DFT results

Formula  Case  Method  Result
1H-MoSe<sub>2</sub> monolayer, free-standing, with one top-side Se point vacancy and one Au atom  activated state for permeation through the membrane  r²SCAN+rVV10  out-of-plane position relative to the sheet centre plane -1.61 angstrom; Bader charge of Au -0.29 e; Hirshfeld magnetic moment of Au 0.04 μB; total spin moment of the cell 1 μB; r<sub>min</sub>(Au–Se) 2.33 angstrom; r<sub>min</sub>(Au–Mo) 2.53 angstrom
lone chromium adatom on suspended monolayer 1H-MoS<sub>2</sub> with one Mo and three of its coordinating S atoms missing, cut from the upper surface  activated state for permeation through the membrane  r²SCAN+rVV10  out-of-plane position relative to the sheet centre plane -0.19 angstrom; Bader charge of Cr 0.97 e; Hirshfeld magnetic moment of Cr 2.83 μB; total spin moment of the cell 2 μB; r<sub>min</sub>(Cr–S) 2.25 angstrom; r<sub>min</sub>(Cr–Mo) 2.95 angstrom
one Co atom on free-standing monolayer 1T-SnS2 with one S vacancy in the upper face  at its deepest site  r²SCAN+rVV10  out-of-plane position relative to the sheet centre plane -0.81 angstrom; Bader charge of Co 0.28 e; Hirshfeld magnetic moment of Co 0.88 μB; total spin moment of the cell 1 μB; r<sub>min</sub>(Co–S) 2.27 angstrom; r<sub>min</sub>(Co–Sn) 2.41 angstrom
lone manganese adatom on suspended monolayer 1H-WSe<sub>2</sub> with one W and three of its coordinating Se atoms missing, cut from the upper surface  activated state for permeation through the membrane  r²SCAN+rVV10  out-of-plane position relative to the sheet centre plane -0.11 angstrom; Bader charge of Mn 0.78 e; Hirshfeld magnetic moment of Mn 3.68 μB; total spin moment of the cell 3 μB; r<sub>min</sub>(Mn–Se) 2.37 angstrom; r<sub>min</sub>(Mn–W) 2.83 angstrom